1. InGaZnO4 in the amorphous phase, O atom (bonded to 3 In and 1 Ga; 3.83 Å from the defect) at an O vacancy holding one H (charge +1; as H on metal; the missing O was bonded to 1 In and 3 Ga; nearest metals Ga at 2.0 Å, Ga at 2.3 Å, Ga at 2.4 Å, In at 2.5 Å and Ga at 3.7 Å): LAK on r2SCAN geometries (remark: such values missed their lab check; a learned potential made the glass) quadrupole coupling C_Q of ¹⁷O -2.11 MHz
2. a-InZnO (In:Zn = 1:3), O atom (bonded to 2 In and 2 Zn; 3.13 Å from the defect) at interstitial H (charge -1; as H on metal; nearest metals Zn at 1.8 Å, Zn at 1.9 Å, In at 2.1 Å, Zn at 2.9 Å and Zn at 3.0 Å): LAK on r2SCAN geometries (remark: such values missed their lab check; a learned potential made the glass; usually not the lowest form at this charge) quadrupole coupling C_Q of ¹⁷O -1.53 MHz